Relaxed structures from a DFT study of the reaction Ir(hfac)(CO)2* → Ir(hfac)(CO)* + CO* on Ir(111) precovered with 5.6 NH per nm²

They can include metastable forms and reference structures, such as a clean host or a free molecule. Learned potentials proposed many of the starting structures, and made any amorphous part.

A slab (H9Ir150N9), relaxed in rev-vdW-DF2 with the first 100 atoms held:
168
Lattice="13.643 0 0 -6.8215 11.8152 0 0 0 30" pbc="T T F"
Ir 1.364 0.788 6
Ir 4.093 0.788 6
Ir 6.821 0.788 6
Ir 9.55 0.788 6
Ir 12.279 0.788 6
Ir 0 3.151 6
Ir 2.729 3.151 6
Ir 5.457 3.151 6
Ir 8.186 3.151 6
Ir 10.914 3.151 6
Ir -1.364 5.514 6
Ir 1.364 5.514 6
Ir 4.093 5.514 6
Ir 6.822 5.514 6
Ir 9.55 5.514 6
Ir -2.729 7.877 6
Ir 0 7.877 6
Ir 2.729 7.877 6
Ir 5.457 7.877 6
Ir 8.186 7.877 6
Ir -4.093 10.24 6
Ir -1.364 10.24 6
Ir 1.364 10.24 6
Ir 4.093 10.24 6
Ir 6.822 10.24 6
Ir 0 0 8.228
Ir 2.729 0 8.228
Ir 5.457 0 8.228
Ir 8.186 0 8.228
Ir 10.914 0 8.228
Ir -1.364 2.363 8.228
Ir 1.364 2.363 8.228
Ir 4.093 2.363 8.228
Ir 6.822 2.363 8.228
Ir 9.55 2.363 8.228
Ir -2.729 4.726 8.228
Ir 0 4.726 8.228
Ir 2.729 4.726 8.228
Ir 5.457 4.726 8.228
Ir 8.186 4.726 8.228
Ir -4.093 7.089 8.228
Ir -1.364 7.089 8.228
Ir 1.364 7.089 8.228
Ir 4.093 7.089 8.228
Ir 6.821 7.089 8.228
Ir -5.457 9.452 8.228
Ir -2.729 9.452 8.228
Ir 0 9.452 8.228
Ir 2.729 9.452 8.228
Ir 5.457 9.452 8.228
Ir 0 1.575 10.456
Ir 2.729 1.575 10.456
Ir 5.457 1.575 10.456
Ir 8.186 1.575 10.456
Ir 10.914 1.575 10.456
Ir -1.364 3.938 10.456
Ir 1.364 3.938 10.456
Ir 4.093 3.938 10.456
Ir 6.822 3.938 10.456
Ir 9.55 3.938 10.456
Ir -2.729 6.301 10.456
Ir 0 6.301 10.456
Ir 2.729 6.301 10.456
Ir 5.457 6.301 10.456
Ir 8.186 6.301 10.456
Ir -4.093 8.665 10.456
Ir -1.364 8.665 10.456
Ir 1.364 8.665 10.456
Ir 4.093 8.665 10.456
Ir 6.821 8.665 10.456
Ir -5.457 11.027 10.456
Ir -2.729 11.027 10.456
Ir 0 11.027 10.456
Ir 2.729 11.027 10.456
Ir 5.457 11.027 10.456
Ir 1.364 0.788 12.684
Ir 4.093 0.788 12.684
Ir 6.821 0.788 12.684
Ir 9.55 0.788 12.684
Ir 12.279 0.788 12.684
Ir 0 3.151 12.684
Ir 2.729 3.151 12.684
Ir 5.457 3.151 12.684
Ir 8.186 3.151 12.684
Ir 10.914 3.151 12.684
Ir -1.364 5.514 12.684
Ir 1.364 5.514 12.684
Ir 4.093 5.514 12.684
Ir 6.822 5.514 12.684
Ir 9.55 5.514 12.684
Ir -2.729 7.877 12.684
Ir 0 7.877 12.684
Ir 2.729 7.877 12.684
Ir 5.457 7.877 12.684
Ir 8.186 7.877 12.684
Ir -4.093 10.24 12.684
Ir -1.364 10.24 12.684
Ir 1.364 10.24 12.684
Ir 4.093 10.24 12.684
Ir 6.822 10.24 12.684
Ir 2.727 0.014 14.893
Ir 5.46 0.007 14.903
Ir 10.909 0.012 14.93
Ir 13.639 0.004 14.868
Ir -1.366 2.373 14.904
Ir 1.364 2.369 14.923
Ir 4.089 2.378 14.879
Ir 6.816 2.357 14.89
Ir 9.552 2.355 14.912
Ir -0.01 4.727 14.869
Ir 2.726 4.723 14.913
Ir 5.457 4.728 14.935
Ir 8.194 4.731 14.914
Ir 10.908 4.712 14.928
Ir -1.346 7.087 14.917
Ir 4.092 7.098 14.906
Ir 6.808 7.083 14.88
Ir 9.547 7.085 14.883
Ir 8.175 9.447 14.896
Ir -2.722 9.452 14.879
Ir 0.007 9.453 14.869
Ir 2.725 9.463 14.86
Ir 5.456 9.455 14.921
Ir 1.365 11.813 14.927
Ir 1.368 7.111 14.959
Ir -2.759 11.004 17.049
Ir 5.437 1.54 17.139
Ir 2.683 1.551 17.145
Ir 1.308 3.918 17.107
Ir 6.85 3.916 17.096
Ir 0.004 6.301 17.122
Ir 2.75 6.301 17.13
Ir 8.219 6.338 17.139
Ir -2.772 6.363 17.075
Ir -4.057 8.685 17.067
Ir -1.406 8.653 17.142
Ir 4.082 8.722 17.104
Ir 6.824 8.72 17.139
Ir -5.408 10.998 17.074
Ir 5.51 11.005 17.123
Ir 2.709 11.065 17.14
Ir 0.069 1.529 17.167
Ir 8.157 1.534 17.168
Ir 4.098 3.925 17.224
Ir -1.351 3.994 17.224
Ir 5.476 6.318 17.227
Ir -0.028 11.09 17.156
Ir 10.915 1.521 17.285
Ir 9.527 4.004 17.272
Ir 1.362 8.603 17.301
N 12.386 0.708 18.436
N 4.071 2.267 18.414
N 8.102 3.112 18.438
N 10.931 3.179 18.445
N 6.903 7.162 18.412
N -0.105 9.51 18.397
N 2.796 9.519 18.426
N 0.071 4.779 18.452
N 4.057 5.54 18.462
H 4.064 2.231 19.438
H 6.933 7.186 19.436
H -0.146 9.52 19.421
H 12.399 0.689 19.461
H 8.091 3.121 19.462
H 10.948 3.203 19.47
H 0.083 4.79 19.477
H 4.055 5.537 19.486
H 2.826 9.543 19.45
